heavily beryllium-doped 3C-SiC (F-43m, doping concentration 3.0×10²¹ cm⁻³, 6.25% Si-site substitution), neutral dopant in a -43m configuration, repeated periodically, cell clamped at the dopant-free r2SCAN lattice, SO coupling ignored; TASK on r²SCAN geometries (remark: not checked against measurements; another form is close in energy, and other methods may prefer it); dopant scattering potential for holes (rms matrix element times cell volume, between states 1.02 Å⁻¹ apart and 0.17 eV from the band edge) 72 eV Å³
MgZnO₂ in space group Pmc2₁ doped to 2.6×10²¹ cm⁻³ with Ge on the Zn sublattice (12.5% of sites), ordered alloy, periodic neutral dopants, undoped r2SCAN lattice, site symmetry m, no SOC; r2SCAN (remark: not checked against measurements; the host is distorted throughout the cell; another form is close in energy, and other methods may prefer it); shift of the valence band edge on doping (aligned at the host's cores) -0.051 eV; spectral weight kept by the valence band edge 69 %; share of the valence band edge on Ge 0.1 %
amorphous In-Ga-Zn oxide (In:Ga:Zn = 2:1:1), metal atom (of those within 4 Å) whose 1s level changes most at interstitial H (charge +1); LAK ΔSCF on r²SCAN geometries (remark: not checked against measurements; a learned potential made the glass; without the cell's charged background, about 0.2 eV higher per unit of positive charge; some sites aren't minima in HSE06; some sites include a lasting rearrangement of the glass); core-level Zn 2p binding-energy shift (relative to its element's mean in the defect-free film, mean over 7 sites where that is Zn) 0.24 eV; core-level Zn 2p binding-energy shift (relative to its element's mean in the defect-free film, lowest of 7 sites where that is Zn) -0.05 eV; core-level Zn 2p binding-energy shift (relative to its element's mean in the defect-free film, highest of 7 sites where that is Zn) 0.68 eV
amorphous ternary oxide containing indium and gallium in a mole ratio of 3 to 1, In atom (with a share of the trapped electrons; neighbours O at 2.10, 2.15 and 2.24 Å; nearest metal In at 2.95 Å; 3.26 Å from the defect) at interstitial H (charge -1; as a hydroxyl; nearest metals Ga at 2.3 Å, In at 2.7 Å, In at 2.8 Å, In at 2.9 Å and In at 3.1 Å); r2SCAN (remark: not checked against measurements; a learned potential made the glass; metals trap two of the electrons, and in HSE06 such forms are almost never as stable as charge +1; includes a lasting rearrangement of the glass; without the cell's charged background, about 0.2 eV higher per unit of positive charge; with the core hole its sign may differ); initial-state In 1s binding-energy shift (relative to its element's mean in the defect-free film) 0.46 eV; initial-state In 1s binding-energy shift (relative to the same atom without the defect) 0.20 eV
amorphous In-Zn oxide (In:Zn = 5:1), O atom (bonded to 3 In; 2.52 Å from the defect) at interstitial H (charge -1; as H on metal; nearest metals In at 1.7 Å, In at 1.8 Å, In at 2.7 Å, Zn at 3.4 Å and Zn at 3.6 Å); r2SCAN (remark: such values missed their lab check; a learned potential made the glass; usually not the lowest form at this charge); quadrupole coupling C_Q of ¹⁷O 4.56 MHz; field-gradient asymmetry η 0.81
Ru on one Ti site 0.2 Å below the TiN(100) surface; r²SCAN+rVV10 on rescaled rev-vdW-DF2 geometries (remark: the same calculation in rev-vdW-DF2 missed its lab check on pure metals); substitution energy (Ru taken from solid Ru, Ti returned to solid Ti) 4.79 eV; segregation energy (from the like site 4.2 Å deep, negative if this site is favored) -0.54 eV
clean Ru(0001), Cl atom (bonded to Si) of intact adsorbed SiMeCl3, surface concentration Γ = 0.99 nm⁻²; r²SCAN on r²SCAN+rVV10 geometries (remark: at best metastable, as a reacted form is lower; the hole is probably overscreened in this small cell; a charge-transfer final state, so the main line may lie higher); Bader charge of Cl (with the core hole, counting its charge) -0.10 e; adsorbate's gain of Bader electrons with the core hole (which overstates the charge transfer) 0.64
Si(OH)F₂-GeH₃ cluster model of SiGe at the fourth transition state of its aqueous Si-Ge bond cleavage by F⁻, 3 further explicit waters, etchant at 1 mol/L, associative path; at this point: H transfer; ωB97M-V/SMD//B3LYP-D4; intrinsic atomic orbital charge on the central Si 2.05 e; intrinsic atomic orbital charge on the leaving Ge -0.21 e
cubic diamond (carbon), defect pair of a substitutional Be impurity and a substitutional O impurity, charge -2, atom: C with 3 C at 1.50 to 1.51 Å and 1 Be at 1.65 Å, 1.6 Å from the defect; r²SCAN ΔSCF (remark: such values missed their lab check; one k-point can split like atoms by about 0.3 eV); core-level C 1s binding-energy shift (relative to the perfect crystal) -4.00 eV; initial-state part of the C 1s shift (relative to the perfect crystal) -4.14 eV; final-state (screening) part of the C 1s shift (relative to the perfect crystal) 0.14 eV
V_Si with 3 H atoms added, near the interface of Si₄O₅N₂ on Si(001), located in Si, interface 1 at a distance of 1.0 Å; HSE06 (remark: one site in one model; this method missed its lab check); transition level above valence band of Si (+1/0) 0.59 eV; transition level above valence band of Si (0/-1) 1.01 eV
an N vacancy with added H near the interface of Al2O3 on Al0.25Ga0.75N(0001), 1.5 Å into the Al0.25Ga0.75N from interface 1, the Ga face, (0001), of Al0.25Ga0.75N against Al2O3; r2SCAN (remark: one site in one model; one charge is only metastable; includes a wider rearrangement of the stack; its depth differs with its charge; the same calculation in HSE06 missed its lab check); transition level above valence band of Al0.25Ga0.75N (0/-1) 3.20 eV; transition level above valence band of Al0.25Ga0.75N (0/-2) 3.14 eV; transition level above valence band of Al0.25Ga0.75N (-1/-2) 3.09 eV
the gas-phase reaction RuF3 + NH3 → RuF2(NH2) + HF; CCSD(T)//PBE0-D3(BJ) (remark: not checked against measurements; a ground state's spin is unsure; the program warned about an electronic state); reaction enthalpy at 298 K -33.8 kJ/mol
reaction NH₂OH + Si₂H₆ → SiH₂(ONH₂)(SiH₃) + H₂ in aqueous solution, 1 molar in pure water, molecules treated as undissociated, explicit solvent omitted; PBE0-D3(BJ)/SMD//B3LYP-D4 (remark: checked against only a few measurements); Gibbs energy of reaction at 25 °C -31.2 kJ/mol
silicon (110) passivated with hydrogen except at the sites involved, reaction SnH3* + H* → SnH2* + H2(g) (elimination from an adsorbed fragment; the group's H leaves with the other site's H) at two bonded surface atoms (Si-SnH3 and Si-H), periodic cell with a 1.25 nm² cross section; r²SCAN+rVV10 (remark: the path's product lies well above the lowest); change in the cell's outward dipole (after the step, with any gaseous product gone, from the surface before the step) 0.19 e Å
the gas-phase ligand exchange TiBr4 + Ga(CH3)3 → Ti(CH3)Br3 + Ga(CH3)2Br; ωB97M-V//ωB97X-D3(BJ) (remark: not checked against measurements); transition-state enthalpy at 298 K (relative to the separated reactants, singlet path, step 1 of 2) 5.4 kJ/mol
hydroxylated hexagonal La₂O₃(0001) at a coverage of 10.0 OH per nm², band of the bend of OH bonded to Hf and two La (the highest in wavenumber of 4 such; one mode per cell) at the reacting site before the step O-HfCl3* + H2O → O-HfCl2(OH)* + HCl (earlier: HfCl4 binds at O-H and loses Cl as HCl), lateral cell size 1.2 nm²; r²SCAN+rVV10 (remark: such values missed their lab check in r2SCAN+rVV10; one of several forms of this termination); harmonic wavenumber 846 cm-1; harmonic wavenumber with D in place of H 615 cm-1
(0001) face of β-Si₃N₄ carrying 6.0 NH₂ and 6.0 NH groups per nm², with 5.3 HCl per nm² added, one impact of a neutral 50 eV Ar atom, incidence along the normal, b = 1.22 Å to H at height 4.1 Å above the top and b = 0.33 Å to H at height 3.1 Å above the top, aimed 0.1 Å from the highest Si atom, slab at 0 K, depths referenced to the host's highest atom, positive below, negative above; r²SCAN molecular dynamics (remark: one trajectory, not a mean); depth of the projectile (at 0.8 fs) -6.81 Å; depth of the projectile (at 5 fs) -6.16 Å; depth of the projectile (at 9.2 fs) -5.51 Å; depth of the projectile (at 13.4 fs) -4.87 Å; depth of the projectile (at 17.7 fs) -4.26 Å; depth of the projectile (at 18.6 fs) -4.15 Å
added Sb atom in a-Ru₇₀Ta₃₀, inserted into the largest voids, then relaxed, average over sites; PBEsol on r²SCAN geometries (remark: not checked against measurements; a learned potential made the glass; other atoms move most in some hops); solution energy at the easiest hop's saddle (against bulk Sb) 1.92 eV
added Ga atom in a-La₂Si₂O₇, in charge state +3, EF = (E_VBM + E_CBM)/2, averaged over the most favourable site per cell; DD-PBE0 on r²SCAN geometries (remark: not checked against measurements; a learned potential made the glass); solution energy (against a free Ga atom) -3.90 eV
the gas-phase reaction MoH2Cp2 + Si(OH)(CH3)(OSiH3)2 → MoH(OSi(CH3)(OSiH3)2)Cp2 + H2, second reactant: a molecular model of a silanol beside a methyl; surface modeled: a low-k organosilicate; PBE0-D3(BJ)//ωB97X-D3(BJ) (remark: not checked against measurements); reaction enthalpy at 298 K -0.9 kJ/mol
elementary step Si₃H₈(ads) + Cl(ads) → SiH₃SiH₂SiH₂(ads) + HCl(ads) on Si-terminated NbSi₂(10-12) at a precoverage of 9.1 Cl nm⁻², simulation cell of 1.53 nm² in the surface plane; harmonic transition-state theory on r²SCAN+rVV10//rev-vdW-DF2 (remark: the same calculation in rev-vdW-DF2 missed its lab check on clean surfaces' barriers; the surface itself rearranges; an adsorbed state may be short-lived; it may split as it lands; the layer rearranges into a higher form than its reference, and a lower one may exist; the layer has a lower arrangement that the search missed; the barrier may be too high, as the path starts above the reactants' lowest state; the search may have missed a lower arrangement of the layer; may include a further rebuilding of the surface); log10 of the forward rate constant in s⁻¹ (200 °C, per site at unit coverages) -16.2; log10 of the forward rate constant in s⁻¹ (300 °C, per site at unit coverages) -11.4; log10 of the forward rate constant in s⁻¹ (400 °C, per site at unit coverages) -8.0
hydroxylated bixbyite Y2O3(111), with 3.1 bridging OH per nm², etch step *Y + *OH + HF(g) + HF(g) → *Y-F + HF(g) + H2O(g) (HF turning OH into H2O, with a second HF as the proton's relay), 1.94 nm² cell; HSE06-D3(BJ)//r²SCAN+rVV10 (remark: not checked against measurements; the product is barely a minimum); reaction energy (from the separated reactants to the adsorbed products, before desorption) -2.44 eV; desorption energy of both gaseous products 1.84 eV
ferroelectric orthorhombic hafnium oxide, In-on-Hf substitution, charge -2, spin 1/2, about C1 symmetry, nucleus: O with 2 Hf at 1.97 to 2.06 Å and 1 In at 2.29 Å, 2.29 Å from the atom with the most spin; PBEsol on HSE06 geometries (remark: this charge is never the stable one; the electron may be partly the host's own); isotropic ¹⁷O hyperfine coupling a -46.6 MHz; axial ¹⁷O hyperfine coupling b (A∥ = a + 2b) -5.14 MHz; quadrupole coupling eQVzz/h of ¹⁷O 1.61 MHz; net spin on the atom (in its Voronoi cell) 0.047 electrons
Hf-substituted perovskite BaZrO₃ (4 Hf on Zr sites per 8 formula units), one stress-free SQS supercell, P2/m symmetry, apc ≤ bpc ≤ cpc; LDA (remark: the same calculation in r2SCAN+rVV10 missed its lab check; its symmetry isn't settled); soft-mode frequency along a 111 cm-1; soft-mode frequency along b 109 cm-1; soft-mode frequency along c 116 cm-1; soft-mode share of the ionic permittivity along a 0.29; soft-mode share of the ionic permittivity along b 0.32; soft-mode share of the ionic permittivity along c 0.25
reaction Hf(cyclo[CCHCHCHCH])Cp(NH)Cl* → Hf(cyclo[CCHCHCHCH])CpCl* + NH* on Hf/N-terminated HfN(100); r²SCAN+rVV10//rev-vdW-DF2 (remark: the same calculation in rev-vdW-DF2 missed its lab check); activation barrier from the adsorbed reactant 1.58 eV
α-cristobalite SiO2(101) with 4.9 single silanols per nm², band of the torsion of OH bonded to Si (2 modes per cell) at the reacting site before the step O-HfCl3* + glycol → O-HfCl2(OCH2CH2OH)* + HCl (earlier: HfCl4 binds at O-H and loses Cl as HCl), 1.6 nm² cell; PBEsol (remark: such values missed their lab check in r2SCAN+rVV10; less sure, as it couples to atoms that were held); harmonic wavenumber (intensity-weighted mean) 544 cm-1
amorphous phase of In-Ga-Zn-O with 2:1:3 cation stoichiometry, O atom (bonded to 4 Zn at 1.85 to 2.03 Å), quenched sample no. 5, free of defects; HSE06 on r²SCAN geometries (remark: such values missed their lab check; a learned potential made the glass; the sign means little, as η is near 1); quadrupole coupling C_Q of ¹⁷O 1.88 MHz
Si_2Ge≡Ge• dangling bond with added Cl, near the SiO₂/relaxed Si₀.₅Ge₀.₅(001) interface, Si₀.₅Ge₀.₅ side of interface 1, d = 0.9 Å; r2SCAN (remark: one site in one model; shallow levels aren't counted; a lower structure may be missing); stable charge across the gap of Si0.5Ge0.5 0.00 e
Ge(100)-(2×1), with one H on each dimer atom, after replacing 4.7 H per nm² by Br, 1.28 nm² cell; r²SCAN+rVV10 (remark: this method missed its lab check on level shifts); shift of the vacuum level from the unmodified surface (against the potential deep in the slab) 1.12 eV
rutile TiO2 with 2 Zn for Ti and 4 Sb for Ti in 12 formula units, lowest arrangement found, stress-free, space group Cmmm; r²SCAN+rVV10 (remark: not checked against measurements); mean bond length of Ti 1.946 Å; shortest bond of Ti 1.871 Å; effective coordination number of Ti 5.6; largest displacement of Ti from its ideal site 0.10 Å; mean bond length of Sb 1.980 Å; shortest bond of Sb 1.934 Å
wurtzite gallium nitride (P6₃mc, no. 186), defect pair of a Li-on-Ga substitution and a Sn-on-Ga substitution, charge -1, Cs symmetry, local vibrational mode: the highest of 9, mostly of atoms other than the defect's Li; HSE06 at r²SCAN's lattice (remark: may lie within the host's longitudinal optical band); harmonic wavenumber 771 cm-1
amorphous InGaZnO₄ capped with amorphous SiO₂ (model no. 2), Ga atom (bonded to 3 O at 1.82 to 1.96 Å and 1 N at 1.91 Å; bonded to the added N; 4.1 Å into the amorphous InGaZnO4 from the interface) at an O vacancy with added N (charge +1; 2.2 Å into the amorphous InGaZnO4 from the interface) in a stack; HSE06 ΔSCF (remark: atoms' shifts narrowly missed their lab check; one small model of the interface; includes a wider rearrangement of the stack; atoms move off their sites); core-level Ga 2p binding-energy shift (relative to the mean line inside the amorphous InGaZnO4 without the defect) 0.37 eV